Simulation summary

Chlorine incorporated on the oxygen sublattice in corundum-type Mg4Ta2O9 [P-3c1] (at (x, y, z) = (0.03, 0.35, 0.92), Wyckoff 12g) was studied in r²SCAN with HSE06 band edges, where its unpaired-electron count n_unp at a net charge of +1 equals 0.00, its unpaired-electron count n_unp at a net charge of 0 equals 1 and its unpaired-electron count n_unp at a net charge of -1 equals 0.00.
Lanthanum incorporated on the strontium sublattice in Sr3B2S6 [C2/c] (Wyck. 8f, x/a = 0.16, y/b = 0.49, z/c = 0.59) was studied in r²SCAN with HSE06 band edges (remark: further charges may be stable), where its unpaired-electron count n_unp at a net charge of +1 equals 0.00 and its unpaired-electron count n_unp at a net charge of 0 equals 1.